First-principles data

crystal; case; functional; remark; result
clean anatase TiO₂(101); "Cl atom (bonded to Ta; 4.2 Å above the adsorbate-free surface's top heavy atom) of intact adsorbed TaCl5, adsorbate coverage of 0.86 per nm²"; r2SCAN ΔSCF on r2SCAN+rVV10 geometries; its lab check passed, but had no case like this; binding energy E_b of the chlorine 2p3/2 level with respect to the vacuum level of the surface without adsorbates (calibrated to one measured line) 203.83 eV
monoclinic zirconium dioxide; (Si_Zr + Sr_Zr) complex, charge -2, C1 symmetry, local vibrational mode: the 2nd highest of 3, mainly a stretch of O-Si; HSE06 at r2SCAN's lattice; "its lab check passed, but had no case like this; the structure may be metastable in r2SCAN"; harmonic vibrational frequency 928 cm-1